hydroxylated α-Al2O3(0001), with 15.3 bridging OH per nm², reaction O-H* + TiCp(NMe2)3 → O-Ti(C5H5)(NMe2)2* + HNMe2 (first ligand exchange), 1.37 nm² cell by r2SCAN+rVV10 → Hirshfeld charge of the reacting Ti atom (at the transition state) 0.89 e, Hirshfeld charge of the reacting N atom (at the transition state) -0.18 e